{"formula": "gaseous IrCp(NCMe)⁺", "case": "doublet, rearranged, cation of: (acetonitrile)(cyclopentadienyl)iridium", "xc": "ωB97X-D3(BJ)", "ZPE correction [eV]": 3.593}
{"formula": "gaseous TeMe(NEt2)⁺", "case": "doublet, cation of: (diethylamido)(methyl)tellurium", "xc": "ωB97X-D3(BJ)", "remark": "the ion is at best metastable", "ZPE correction [eV]": 4.829}
{"formula": "gaseous WOCl4(py)", "case": "name: tetrachlorooxo(pyridine)tungsten", "xc": "ωB97X-D3(BJ)", "ZPE correction [eV]": 2.756}
{"formula": "gaseous SnH2(CO)⁻", "case": "doublet, in loosely held pieces, anion of: carbonyldihydridotin", "xc": "ωB97X-D3(BJ)", "ZPE correction [eV]": 0.418, "min. harmonic vib. freq. [cm⁻¹]": 51, "highest harmonic vibrational frequency [cm⁻¹]": 2214}
{"formula": "gaseous GeF(hmds)⁻", "case": "doublet, anion of: (bis(trimethylsilyl)amido)fluorogermanium", "xc": "ωB97X-D3(BJ)", "ZPE correction [eV]": 6.283}
{"formula": "gaseous NbO(OH)(OiPr)2⁺", "case": "doublet, cation of: hydroxodiisopropoxooxoniobium", "xc": "ωB97X-D3(BJ)", "ZPE correction [eV]": 5.766}
{"formula": "gaseous Zr(vinyl)(NMe2)3⁻", "case": "doublet, anion of: tris(dimethylamido)(vinyl)zirconium", "xc": "ωB97X-D3(BJ)", "remark": "the ion is at best metastable", "ZPE correction [eV]": 7.632}
{"formula": "gaseous MnCp(C2H4)(CO)2⁻", "case": "doublet, in loosely held pieces, anion of: dicarbonyl(cyclopentadienyl)(ethylene)manganese", "xc": "ωB97X-D3(BJ)", "ZPE correction [eV]": 4.152}
{"formula": "gaseous ScCl3(py)⁺", "case": "doublet, cation of: trichloro(pyridine)scandium", "xc": "ωB97X-D3(BJ)", "ZPE correction [eV]": 2.597}
{"formula": "gaseous LaCp2H⁻", "case": "doublet, anion of: bis(cyclopentadienyl)hydridolanthanum", "xc": "ωB97X-D3(BJ)", "ZPE correction [eV]": 4.661}
{"formula": "gaseous Se(NEt2)(OH)⁺", "case": "doublet, cation of: (diethylamido)(hydroxo)selenium", "xc": "ωB97X-D3(BJ)", "remark": "the ion is at best metastable", "ZPE correction [eV]": 4.202}
{"formula": "gaseous Zr(tBu)(OMe)3⁺", "case": "doublet, cation of: (tert-butyl)trimethoxozirconium", "xc": "ωB97X-D3(BJ)", "ZPE correction [eV]": 6.654}
{"formula": "gaseous Cu(acac)(NMe3)", "case": "name: (acetylacetonato)(trimethylamine)copper", "xc": "ωB97X-D3(BJ)", "ZPE correction [eV]": 6.443}
{"formula": "gaseous Zr(NCO)(NMe2)3⁻", "case": "doublet, anion of: tris(dimethylamido)(isocyanato)zirconium", "xc": "ωB97X-D3(BJ)", "ZPE correction [eV]": 6.912}
{"formula": "gaseous Mn(SiH3)(CO)4⁻", "case": "doublet, anion of: tetracarbonyl(silyl)manganese", "xc": "ωB97X-D3(BJ)", "ZPE correction [eV]": 1.606}
{"formula": "gaseous W(CO)4(py)⁻", "case": "doublet, anion of: tetracarbonyl(pyridine)tungsten", "xc": "ωB97X-D3(BJ)", "ZPE correction [eV]": 3.304}